Calculated properties

Q: What does PBE0-D3(BJ)//ωB97X-D3(BJ) give for the gas-phase addition reaction Ru[C(CH2)3](CO)2 + NH3 → RuH(NH2)[C(CH2)3](CO)2 (tmm: trimethylenemethane) (remark: the same calculation in ωB97M-V missed its lab check on activation energies)?
A: The enthalpy barrier at 298 K with respect to the free reactants on the singlet potential energy surface is 88.8 kJ/mol.